First-principles data

TASK gives a vacant O site near the interface of the Hf$_{0.5}$Zr$_{0.5}$O$_{2}$/SiO$_{2}$ stack on the (001) face of Si (1.7 Å into the amorphous Hf0.5Zr0.5O2 from interface 2, the first interface of SiO2 with Hf0.5Zr0.5O2, at a site bonded to 3 Hf) (remark: one site in one model; not converged with the cell's size; a lower structure may be missing; the same calculation in HSE06 missed its lab check) an effective Hubbard correlation energy U of the defect at charge +1 of 0.03 eV.
TASK gives interstitial O near the a-Al$_{2}$O$_{3}$/a-InGaZnO$_{4}$ interface (2.3 Å into the amorphous Al2O3 from interface 1, bonded to 1 Al + 1 In + 1 O at charge +1, bonded to 2 Al + 1 In at charge -2) (remark: one site in one model; includes a wider rearrangement of the stack; the defect moves or rebonds away from this site; not converged with the cell's size; its depth differs with its charge; the same calculation in HSE06 missed its lab check) an effective Hubbard correlation energy U of the defect at charge -1 of 0.11 eV.
TASK predicts that an O vacancy defect near the interface of an amorphous Al$_{2}$O$_{3}$ film with a β-Ga$_{2}$O$_{3}$($\bar{2}$01) substrate (1.1 Å into the amorphous Al2O3 from interface 1, at a site bonded to 3 Al) (remark: one site in one model; not converged with the cell's size; a lower structure may be missing; the same calculation in HSE06 missed its lab check) has an effective Hubbard correlation energy U of the defect at charge +1 of -0.56 eV.
HSE predicts that Si substituting for C close to the interface between SiO$_{2}$ and 4H-SiC(1$\bar{1}$00) (5.6 Å into the 4H-SiC from interface 2, at a site bonded to 4 Si) (remark: one site in one model; this method missed its lab check) has an effective Hubbard correlation energy U of the defect at charge +1 of 0.54 eV.
TASK predicts that interstitial O near the a-Al$_{2}$O$_{3}$/a-InGa$_{3}$Zn$_{2}$O$_{8}$ interface (0.8 Å into the amorphous InGa3Zn2O8 from interface 1, bonded to 1 O + 1 Zn at charge +1, bonded to 1 Al + 1 Ga + 1 Zn at charge -2) (remark: one site in one model; includes a wider rearrangement of the stack; the defect moves or rebonds away from this site; not converged with the cell's size; its depth differs with its charge; the same calculation in HSE06 missed its lab check) has an effective Hubbard correlation energy U of the defect at charge -1 of -1.09 eV.
r²SCAN gives interstitial H near the interface of Si3N4 on GaN(1-100) (3.4 Å into the amorphous Si3N4 from interface 2, bonded to 1 N at charge +1, bonded to 1 Si at charge -1) (remark: one site in one model; the H stays a proton, with its electrons on the stack's own atoms; not converged with the cell's size; the same calculation in HSE06 missed its lab check) an effective Hubbard correlation energy U of the defect at charge 0 of -3.77 eV.
TASK predicts that H interstitial (H_i) near the interface, o-Hf$_{0.5}$Zr$_{0.5}$O$_{2}$(100) on a-SiO$_{2}$ (1.8 Å into the amorphous SiO2 from interface 1, bonded to 1 O at charge +1, bonded to 1 Si at charge -1) (remark: one site in one model; the H stays a proton, with its electrons on the stack's own atoms; the same calculation in HSE06 missed its lab check) has an effective Hubbard correlation energy U of the defect at charge 0 of -3.45 eV.
TASK gives interstitial hydrogen close to the interface between SiO$_{2}$ and GaN(1$\bar{1}$00) (4.6 Å into the amorphous SiO2 from interface 1, bonded to 1 O at charge +1, bonded to 1 Si at charge -1) (remark: one site in one model; its depth differs with its charge; the same calculation in HSE06 missed its lab check) an effective Hubbard correlation energy U of the defect at charge 0 of -1.31 eV.
TASK gives an As vacancy near the interface of pseudomorphic In0.5Al0.5As on In0.5Ga0.5As(001) (8.1 Å into the In0.5Al0.5As from interface 2, at a site bonded to 2 Al + 2 In) (remark: one site in one model; includes a wider rearrangement of the stack; the same calculation in HSE06 missed its lab check) an effective Hubbard correlation energy U of the defect at charge -1 of 0.85 eV.
r2SCAN+rVV10 gives an interstitial H atom close to the interface of amorphous Al$_{2}$O$_{3}$ with single-layer MoS$_{2}$ (5.7 Å into the amorphous Al2O3 from interface 2, bonded to 1 O at charge +1, bonded to 2 Al at charge -1) (remark: one site in one model; its depth differs with its charge; the same calculation in HSE06 missed its lab check) an effective Hubbard correlation energy U of the defect at charge 0 of -3.80 eV.
TASK gives interstitial O near the a-HfO$_{2}$/a-InGa$_{3}$Zn$_{2}$O$_{8}$ interface (1.1 Å into the amorphous InGa3Zn2O8 from interface 1, bonded to 1 Hf + 1 O at charge +2, bonded to 1 Ga + 1 Hf + 1 In at charge -2) (remark: one site in one model; the same calculation in HSE06 missed its lab check) an effective Hubbard correlation energy U of the defect at charge +1 of 0.28 eV.
HISS gives a Si vacancy near the Al$_{2}$O$_{3}$/4H-SiC(0001) interface (5.9 Å into the 4H-SiC from interface 1, the Si face, (0001), of 4H-SiC against Al2O3, at a site bonded to 4 C) (remark: one site in one model; the defect moves or rebonds away from this site; the same calculation in HSE06 missed its lab check) an effective Hubbard correlation energy U of the defect at charge +1 of 0.85 eV, an effective Hubbard correlation energy U of the defect at charge 0 of -0.42 eV and an effective Hubbard correlation energy U of the defect at charge -1 of 0.84 eV.
HISS predicts that interstitial O near the a-HfO$_{2}$/a-InGaZn$_{4}$O$_{7}$ interface (2.4 Å into the amorphous HfO2 from interface 1, bonded to 3 Hf + 1 O at charge +2, bonded to 4 Hf at charge -2) (remark: one site in one model; the defect moves or rebonds away from this site; its depth differs with its charge; the same calculation in HSE06 missed its lab check) has an effective Hubbard correlation energy U of the defect at charge +1 of -1.66 eV.
HSE06+D3(BJ) predicts that an interstitial H atom close to the interface of amorphous HfO$_{2}$ with single-layer MoS$_{2}$ (0.4 Å into the monolayer MoS2 from interface 2, bonded to 1 O at charge +1, bonded to 1 Hf at charge -1) (remark: one site in one model; this method missed its lab check) has an effective Hubbard correlation energy U of the defect at charge 0 of -2.51 eV.
TASK predicts that Ta on Hf's site near the interface of monoclinic HfO2(001) on amorphous SiO2 (1.0 Å into the monoclinic HfO2 from interface 2, at a site bonded to 7 O) (remark: one site in one model; the same calculation in HSE06 missed its lab check) has an effective Hubbard correlation energy U of the defect at charge 0 of 0.58 eV.
TASK predicts that an As-site vacancy near the interface of Al$_{2}$O$_{3}$ atop As-terminated GaAs(001) (3.6 Å into the GaAs from interface 1, the upper As-terminated (001) face of GaAs against Al2O3, at a site bonded to 4 Ga) (remark: one site in one model; includes a wider rearrangement of the stack; the defect moves or rebonds away from this site; not converged with the cell's size; the same calculation in HSE06 missed its lab check) has an effective Hubbard correlation energy U of the defect at charge 0 of 0.11 eV.